RbFe₂SnBr₈ (P1) was studied in r2SCAN+U+rVV10, where its E_above_hull equals 104 meV per atom, its mass per unit volume equals 3.94 g/cc and its formation energy per atom including spin-orbit coupling equals -0.939 eV/atom.